Computed values

monoclinic hafnia, sulfur-on-oxygen substitution adjacent to a copper interstitial defect by HSE (remark: a level of S_O–Cu_i may be missing) → net spin moment (charge +4) 1 μB, net spin moment (charge +2) 1 μB, net spin moment (charge +1) 0 μB, net spin moment (charge -1) 0 μB
monoclinic ordered Hf0.5Zr0.5O2 [Pc], scandium-on-hafnium substitution adjacent to a titanium-on-hafnium substitution, ordered mixed crystal by HSE (remark: the host may rearrange around Sc_Hf–Ti_Hf(+2); another spin is within 0.1 eV) → net spin moment (charge +2) 3 μB
monoclinic zirconium dioxide, lanthanum-on-zirconium substitution adjacent to a niobium-on-zirconium substitution by HSE (remark: the host may rearrange around La_Zr–Nb_Zr(+2)) → net spin moment (charge +2) 2 μB
4H-silicon carbide, magnesium-on-silicon substitution adjacent to a missing silicon atom by HSE (remark: Mg_Si–v_Si(-2) can rearrange into a lower defect; Mg_Si–v_Si can rearrange into a lower defect; another spin is within 0.1 eV) → net spin moment (charge -2) 2 μB